First-principles data

P42/nmc-phase ZrO₂ containing Al on 12.5% of cation sites and compensating vacancies on 3.12% of O sites, with the dopants grouped on neighbouring sites, no applied stress or strain, modeled with a Zr₂₈Al₄O₆₂ cell | DFT-PBEsol (remark: not checked against measurements) | min(apc, bpc, cpc) 5.052 Å | intermediate edge length of the pseudocubic cell 5.052 Å | largest pseudocubic lattice parameter 5.168 Å
sphalerite-structure AlN:(Li,Hf) with 12.5 at.% Li and 25 at.% Hf relative to all cations, stress-free, Al₃₀Hf₁₂Li₆N₄₈ SQS supercell, one configuration | DFT (r2SCAN) (remark: not checked against measurements) | lattice parameter a 4.543 Å
Zn₂SiO₄ in non-crystalline form, reaction Si-O + CH3OH → Si-OCH3 + H-O of one molecule with one Si-O bond, at a representative 1.66 Å Si–O bond, with the attacked Si coordinated by 4 O, and the leaving O by 2 Si and 1 Zn at 120° and 121° to that bond | PBE0-D3(BJ) on r²SCAN+rVV10 geometries (remark: a learned potential made the glass) | calculated Γ-point band gap of the cell before the molecule is introduced 4.84 eV | calculated zone-center band gap of the supercell with the intact molecule next to the reaction site 4.74 eV | calculated supercell band gap at Γ in the product state 4.82 eV
product complex of the gas-phase protolysis ScCp3 + CH3OH → Sc(CH3O)Cp2 + CpH, S = 0 | PBE0-D3(BJ)//ωB97X-D3(BJ) (remark: not checked against measurements) | ΔH_298 with respect to the isolated reactants -77.0 kJ mol⁻¹